According to r²SCAN, monoclinic LiGaSTe in Cc, no. 9 has a Hill shear modulus of 18.59 GPa, an E$_{VRH}$ of 47.84 GPa, a Poisson's ratio (Hill) of 0.287, a polycrystalline longitudinal sound velocity of 3.952 km/s and a S-wave velocity of the polycrystalline material of 2.162 km/s.

At the PET-OMAD-S (machine-learned potential) level, triclinic YLuB$_{2}$ in P$\bar{1}$, no. 2 shows a Hill shear modulus of 50.70 GPa, an E$_{VRH}$ of 126.1 GPa, a highest zone-center phonon frequency of the computed cell of 922.8 cm⁻¹, a mixing energy relative to YB and LuB in the Cmcm structure of 33.98 meV atom⁻¹, a Poisson's ratio (Hill) of 0.244 and a polycrystalline longitudinal sound velocity of 4.579 km/s.

At the SevenNet-0 (machine-learned potential) level, monoclinic Na$_{2}$Cu$_{2}$ZrTe$_{4}$ in C2/m, no. 12 shows a Hill shear modulus of 5.36 GPa, an E$_{VRH}$ of 15.25 GPa, a Poisson's ratio (Hill) of 0.422, a polycrystalline longitudinal sound velocity of 2.706 km/s, a S-wave velocity of the polycrystalline material of 0.991 km/s and a Debye characteristic temperature from elastic data of 112.8 K.

At the PET-OMAD-S (machine-learned potential) level, triclinic SrAg$_{2}$SiS$_{3}$Se in P1, no. 1 shows a Hill shear modulus of 18.22 GPa, an E$_{VRH}$ of 48.54 GPa, a Poisson's ratio (Hill) of 0.332, a polycrystalline longitudinal sound velocity of 3.881 km/s, a S-wave velocity of the polycrystalline material of 1.947 km/s and a Debye characteristic temperature from elastic data of 232.5 K.

According to PET-OMat-S (machine-learned potential), rhombohedral Pb$_{5}$S$_{2}$Se$_{2}$Te in R3m, no. 160 has a Hill shear modulus of 23.03 GPa, an E$_{VRH}$ of 59.05 GPa, a C$_{11}$ of 74.38 GPa, a C$_{12}$ of 26.08 GPa, a C$_{13}$ of 35.80 GPa and a C$_{33}$ of 62.35 GPa.

At the GGA-PBEsol level, tetragonal CdFe$_{2}$SiP in I4mm, no. 107 shows a Hill shear modulus of 41.32 GPa, an E$_{VRH}$ of 114.5 GPa, a C$_{11}$ of 214.2 GPa, a C$_{12}$ of 184.1 GPa, a C$_{13}$ of 109.0 GPa and a C$_{33}$ of 273.6 GPa.

At the MACE-MPA-0 (machine-learned potential) level, orthorhombic CaMg$_{2}$Te$_{3}$ in Immm, no. 71 shows a Hill shear modulus of 24.19 GPa, an E$_{VRH}$ of 60.76 GPa, a Poisson's ratio (Hill) of 0.256, a polycrystalline longitudinal sound velocity of 4.032 km/s, a S-wave velocity of the polycrystalline material of 2.310 km/s and a Debye characteristic temperature from elastic data of 249.3 K.

At the PET-OMat-S (machine-learned potential) level, monoclinic Be$_{2}$Ge$_{2}$PBiAs$_{2}$ in C2, no. 5 shows a Hill shear modulus of 43.46 GPa, an E$_{VRH}$ of 105.7 GPa, a highest zone-center phonon frequency of the computed cell of 562.2 cm⁻¹, a mixing energy relative to Be$_{2}$Ge$_{2}$PAs$_{3}$ and Be$_{2}$Ge$_{2}$PBi$_{3}$ in the C2 structure of 22.10 meV atom⁻¹, a Poisson's ratio (Hill) of 0.216 and a polycrystalline longitudinal sound velocity of 4.737 km/s.